Calculated properties

Compound, Symmetry, System, Theory, Remark, Result
SrLa, "P-6m2, #187", -, DFT-PBEsol, -, electronic density of states near the Fermi level (within about 0.2 eV) 1.698 states/eV per atom; mean Fermi speed 2.132 10⁵ m/s; arithmetic mean of the Voigt and Reuss shear moduli 9.95 GPa; modulus of elasticity (Hill average) 25.75 GPa; C11 34.62 GPa; C12 20.87 GPa
FeNiB2(0 1 0) surface, "Pmc21, #26", 11.8 Å thin film, DFT (r2SCAN), doubtful, electronic density of states near the Fermi level (within about 0.2 eV) 0.613 states/eV per atom
WReS2Te2, "Pm, #6", "nanosheet, 1-layer-thick film", PBE+D3(BJ), -, electronic density of states near the Fermi level (within about 0.2 eV) 0.406 states/eV per atom
L10 MnGa(1 1 0) surface, -, 3.8 Å thin film, DFT (r2SCAN), -, electronic density of states near the Fermi level (within about 0.2 eV) 0.634 states/eV per atom; DOS spin polarization near EF -31.46 %; maximum atom-resolved spin moment 3.909 μ_B
PtCu(1 0 0) surface, "C2/m, #12", 6.6 Å thin film, DFT (LDA), -, electronic density of states near the Fermi level (within about 0.2 eV) 0.884 states/eV per atom
TaNbRu2(1 1 0) surface, "P4/mmm, #123", 8.5 Å thin film, DFT-PBEsol, -, electronic density of states near the Fermi level (within about 0.2 eV) 0.978 states/eV per atom
CdGePAs(11-20) surface, "R3m, #160", 6.1 Å thin film, DFT (r2SCAN), -, electronic density of states near the Fermi level (within about 0.2 eV) 0.388 states/eV per atom
GeSi3C3Sn(11-20) surface, "P3m1, #156", 8.4 Å thin film, DFT-PBE, -, electronic density of states near the Fermi level (within about 0.2 eV) 0.224 states/eV per atom
MgNSe3, "R-3, #148", -, DFT (LDA), -, electronic density of states near the Fermi level (within about 0.2 eV) 0.161 states/eV per atom
HfZrSi2(0 1 0) surface, "Pmc21, #26", 10.6 Å thin film, DFT-PBE, -, electronic density of states near the Fermi level (within about 0.2 eV) 0.666 states/eV per atom
RhCu2, "I4/mmm, #139", -, PW91, -, electronic density of states near the Fermi level (within about 0.2 eV) 1.075 states/eV per atom; mean Fermi speed 3.177 10⁵ m/s
NaMoO2, "R-3m, #166", -, DFT-PBE, -, electronic density of states near the Fermi level (within about 0.2 eV) 0.262 states/eV per atom; mean Fermi speed 6.339 10⁵ m/s
Pt2S2SeTe, Cm, -, DFT-PBEsol, -, electronic density of states near the Fermi level (within about 0.2 eV) 0.231 states/eV per atom
TiAu3(1 0 0) surface, "I4/mmm, #139", 8.5 Å thin film, DFT-PBE, -, electronic density of states near the Fermi level (within about 0.2 eV) 0.733 states/eV per atom; DOS spin polarization near EF 18.33 %; maximum atom-resolved spin moment 0.370 μ_B
TiNbB2(0 1 0) surface, "Amm2, #38", 9.9 Å thin film, DFT (LDA), -, electronic density of states near the Fermi level (within about 0.2 eV) 0.647 states/eV per atom
rhodium germanide, -, "(100)-oriented film, ca. 9 Å thick, outermost germanium exchanged for silicon", WC, -, electronic density of states near the Fermi level (within about 0.2 eV) 0.606 states/eV per atom
AgInTe2, R-3m, "(11-20) surface, 6.3 Å film", DFT-PBEsol, -, electronic density of states near the Fermi level (within about 0.2 eV) 0.553 states/eV per atom
La2BiO2, "I4/mmm, #139", -, DFT-PBE, doubtful, electronic density of states near the Fermi level (within about 0.2 eV) 0.161 states/eV per atom
silver(0 0 1) surface, "Fm-3m, #225", 12.0 Å thin film, DFT-PBE, -, electronic density of states near the Fermi level (within about 0.2 eV) 0.252 states/eV per atom
L12 TiPt3, Pm-3m, -, DFT-PBEsol, -, electronic density of states near the Fermi level (within about 0.2 eV) 0.418 states/eV per atom; mean Fermi speed 2.608 10⁵ m/s
CoNiAl, "P3m1, #156", -, DFT-PBEsol, -, electronic density of states near the Fermi level (within about 0.2 eV) 1.068 states/eV per atom; mean Fermi speed 2.116 10⁵ m/s; DOS spin polarization near EF -35.93 %; maximum atom-resolved spin moment 1.087 μ_B
FeTi2S4, "C2/m, #12", -, DFT-PBE, -, electronic density of states near the Fermi level (within about 0.2 eV) 0.640 states/eV per atom
ditungsten boride(1 0 1) surface, "I4/mcm, #140", 9.0 Å thin film, DFT (LDA), -, electronic density of states near the Fermi level (within about 0.2 eV) 0.578 states/eV per atom
CeRuPO(1 0 0) surface, "P4/nmm, #129", 6.0 Å thin film, DFT-PBEsol, doubtful, electronic density of states near the Fermi level (within about 0.2 eV) 1.357 states/eV per atom
HfMg(11-20) surface, "P-6m2, #187", 4.6 Å thin film, DFT-PBE, -, electronic density of states near the Fermi level (within about 0.2 eV) 1.366 states/eV per atom
CoNi2Si6, "Immm, #71", -, DFT (LDA), -, electronic density of states near the Fermi level (within about 0.2 eV) 0.154 states/eV per atom
rhodium, -, "(311)-oriented film, ca. 11 Å thick, outermost rhodium exchanged for platinum", DFT-PBE, -, electronic density of states near the Fermi level (within about 0.2 eV) 1.374 states/eV per atom
Nb2GeS, Imm2, "(010) surface, 5.2 Å film", DFT-PBE, -, electronic density of states near the Fermi level (within about 0.2 eV) 0.748 states/eV per atom
PdTeSe, "P3m1, #156", -, DFT-PBEsol, -, electronic density of states near the Fermi level (within about 0.2 eV) 0.430 states/eV per atom
CuBi(11-20) surface, "P63/mmc, #194", 8.7 Å thin film, PBE+D3, -, electronic density of states near the Fermi level (within about 0.2 eV) 0.365 states/eV per atom
2H-gold, -, -, DFT-PBE, doubtful, electronic density of states near the Fermi level (within about 0.2 eV) 0.314 states/eV per atom
MgSiTe3, "R3m, #160", "nanosheet, thickness of 2 layers", rVV10, -, electronic density of states near the Fermi level (within about 0.2 eV) 0.471 states/eV per atom